Calculated properties

Compound & Space group & System & Method & Remark & Substitution energy [eV] \\
\hline
Ta3RhCo8 & P2/m & Ti substituting for Ta (next to 10 Co and 2 Rh), 1 in 6 & r2SCAN & - & -0.18 \\
double perovskite MgLa$_2$GeO$_6$ & - & Cd$_{\mathrm{Mg}}$, 1 in every 4 substituted & PBEsol & doubtful: two programs disagree under PBEsol & 4.48 \\
ilmenite-type ZnGeO$_3$ & R$\bar{3}$, No. 148 & Au$_{\mathrm{Ge}}$, 1 in every 8 substituted & PBEsol & - & 6.34 \\
scheelite-type ScVO4 & I41/a & Na substituting for Sc, 1 in 4 & r2SCAN & - & 8.95 \\
Cr$_3$MnGa$_2$ & P4mm, No. 99 & Ge$_{\mathrm{Ga}}$ (next to 6 Cr, 4 Ga and 4 Mn), 1 in every 8 substituted & PET-MAD-S 1.6 (machine-learned potential) & - & 0.32 \\
H$_2$InAsO$_5$ & P$\bar{1}$, No. 2 & Cd$_{\mathrm{In}}$, 1 in every 4 substituted & r2SCAN & - & 3.31 \\
AgCu$_4$ & I4/mmm, No. 139 & Au$_{\mathrm{Cu}}$ (next to 12 Cu), 1 in every 20 substituted & LDA & doubtful: it includes the strain energy of another functional's geometry & -0.17 \\
Zr$_2$CrZn & P4/mmm, No. 123 & Ni$_{\mathrm{Cr}}$, 1 in every 8 substituted & PET-OMat-S (machine-learned potential) & - & -1.00 \\
Ti$_3$Pt & Pm$\bar{3}$n, No. 223 & Mo$_{\mathrm{Ti}}$, 1 in every 24 substituted & r2SCAN+SOC & - & 0.09 \\
NbIrCuAl & F$\bar{4}$3m, No. 216 & In$_{\mathrm{Al}}$, 1 in every 8 substituted & PET-OMat-S (machine-learned potential) & - & 1.15 \\
SrRhZnIn & R3m, No. 160 & Ir$_{\mathrm{Rh}}$, 1 in every 8 substituted & HSE06 & - & 0.47 \\
TiS & P$\bar{6}$m2, No. 187 & Al$_{\mathrm{Ti}}$, 1 in every 18 substituted & SCAN+rVV10 & doubtful: it includes the strain energy of another functional's geometry & 2.85 \\
Cu2ZnSnS4 & I-4 & Sc substituting for Zn, 1 in 4 & PBEsol & - & -1.55 \\
AuCu4Sn3 & Pmm2 & Ag substituting for Au, 1 in 4 & SOGGA & doubtful: it includes the strain energy of another functional's geometry & 0.34 \\
Ba$_2$LaRhO$_6$ & Fm$\bar{3}$m, No. 225 & N$_{\mathrm{O}}$, 1 in every 18 substituted & PBEsol & doubtful & 3.91 \\
In$_5$AlAs$_6$ & C2, No. 5 & Zn$_{\mathrm{Al}}$, 1 in every 4 substituted & HSE06 & doubtful & 1.26 \\
Ca$_2$Mg$_3$Ga & R$\bar{3}$m, No. 166 & Sn$_{\mathrm{Ga}}$, 1 in every 4 substituted & r2SCAN & - & -0.53 \\
La$_2$Ir$_3$CoSi$_4$ & P$\bar{4}$m2, No. 115 & Ba$_{\mathrm{La}}$, 1 in every 6 substituted & r2SCAN+rVV10 & doubtful: it includes the strain energy of another functional's geometry & 1.84 \\
Hf$_5$BN$_4$ & I4/m, No. 87 & O$_{\mathrm{N}}$, 1 in every 12 substituted & PBEsol & - & -1.22 \\
TiNi2Al & P63/mmc & Zn substituting for Al, 1 in 8 & r2SCAN & - & 1.06 \\
TaTi$_2$Sn$_2$Se$_{10}$ & P3m1, No. 156 & As$_{\mathrm{Se}}$ (site 9 of 10), 1 in every 30 substituted & HSE06+D3(BJ) & - & 1.67 \\
CoCrFeO$_4$ & Imma, No. 74 & Ni$_{\mathrm{Fe}}$, 1 in every 4 substituted & PBEsol & not the ground state; doubtful & 0.70 \\
In$_4$Ga$_3$P$_6$As & Imm2, No. 44 & S$_{\mathrm{P}}$ (site 6 of 6), 1 in every 12 substituted & PBEsol & - & 0.22 \\
Cd$_2$ZnWO$_6$ & P2$_1$/c, No. 14 & In$_{\mathrm{Zn}}$, 1 in every 4 substituted & HSE06 & - & 1.22 \\
Ta4Pt & I4/m & Ni substituting for Pt, 1 in 5 & r2SCAN & - & 1.64 \\
ordered In$_{0.5}$Al$_{0.5}$P & Pm, No. 6 & Mg$_{\mathrm{In}}$ (site 3 of 3), 1 in every 6 substituted & PBEsol & - & 0.32 \\
NbCrN & P4/nmm & Sb substituting for Nb, 1 in 8 & r2SCAN & - & 5.81 \\
SrAg$_6$Zn$_6$ & C2/m, No. 12 & Au$_{\mathrm{Zn}}$ (site 1 of 2), 1 in every 12 substituted & PBEsol & - & -0.45 \\
Ga$_2$AlPAs$_2$ & C2, No. 5 & Ge$_{\mathrm{Ga}}$ (next to 3 As and 1 P), 1 in every 12 substituted & r2SCAN+SOC & doubtful: it includes the strain energy of another functional's geometry & 1.73 \\
Ca$_3$ZnAl$_3$Sn$_2$ & P31m, No. 157 & Sb$_{\mathrm{Sn}}$, 1 in every 12 substituted & LDA & doubtful: it includes the strain energy of another functional's geometry & -0.48 \\
TiTaN & P3m1 & C substituting for N, 1 in 9 & r2SCAN & - & 1.40 \\
Al2PAs & P-6m2 & Ge substituting for As, 1 in 9 & PBEsol & - & 1.00 \\